Simulation summary

[hybrid DFT (HSE06)] KLi2AsBr6 (R-3), (11-20) surface, 6.7 Å film: calculated electronic band gap = 3.80 eV
[mBEEF] NbNiSn(110) (F-43m), 12.6 Å film: calculated electronic band gap = 0.00 eV
[rMGGAC] KLiMgO2 (C2/m): calculated electronic band gap = 4.51 eV
[hybrid DFT (HSE06)] ordered Ba0.5Ca0.5S (P63/mmc): calculated electronic band gap = 3.00 eV
[PBEsol+DMFT] TaNb2Co9, (0001) film, about 12 Å thick (on the ordered crystal's own axes): calculated electronic band gap = 0.00 eV
[rVV10] HfTaSe2Te2 (Cm), sheet, 1 layer: calculated electronic band gap = 0.00 eV
[DFT (PBEsol)] Ca3Pt2Au (Cmmm), (100) surface, 9.8 Å film: calculated electronic band gap = 0.00 eV
[hybrid DFT (HSE06)] Ti4TaRu3Cu2 (R3m), (11-20) surface, 6.5 Å film: calculated electronic band gap = 0.00 eV
[evGW0@r²SCAN] ordered Hf0.25Zr0.75SeH2 (R3m): calculated electronic band gap = 1.25 eV
[HSE12] LaNi3Zn2, (110) film, about 12 Å thick (on the ordered crystal's own axes), with Pt for the outermost Ni: calculated electronic band gap = 0.00 eV
[hybrid DFT (HSE06)] BaMo3Se3 (P63/m): calculated electronic band gap = 0.00 eV
[HSE12s] CoCuSn2(11-20) (P-6m2), 8.0 Å film: calculated electronic band gap = 0.00 eV
[v2-sregTM] SrLa4Pt4, (100) film, about 10 Å thick (on the ordered crystal's own axes), with Sc for the outermost La: calculated electronic band gap = 0.00 eV
[DFT (PBEsol)] LaZnSi(100) (I-4m2), 6.3 Å film: calculated electronic band gap = 0.00 eV
[DFT (PBEsol)] Li2BaCd2SiGe (C2/m): calculated electronic band gap = 0.00 eV
[hybrid DFT (HSE06)] BaPbZr2O6 (Fm-3m): calculated electronic band gap = 4.29 eV
[OFR2] wurtzite ZnS (P63mc): calculated electronic band gap = 2.20 eV [expt.: band gap = 3.91 eV (2H, 2 K, gap at Gamma)]
[hybrid DFT (HSE06)] KCaBr3(10-11) (R-3), 12.5 Å film: calculated electronic band gap = 5.25 eV
[DFT (PBEsol)] MgHfO3 (R-3): calculated electronic band gap = 5.01 eV
[hybrid DFT (HSE06)] Sc3RhNi2Sn3(10-10) (P-62m), 6.3 Å film: calculated electronic band gap = 0.00 eV
[DFT (r2SCAN)] Ca4Pt2Pd, (0001) film, about 8 Å thick (on the ordered crystal's own axes): calculated electronic band gap = 0.00 eV
[TASK] NbMoSi (P-62m): calculated electronic band gap = 0.00 eV
[hybrid DFT (HSE06)] Ca3YZr2N6, (010) film, about 10 Å thick ({11-20} on the underlying hexagonal axes): calculated electronic band gap = 0.00 eV
[HISS] Rb2NiCl5(100) (I4mm), 17.6 Å film: calculated electronic band gap = 1.99 eV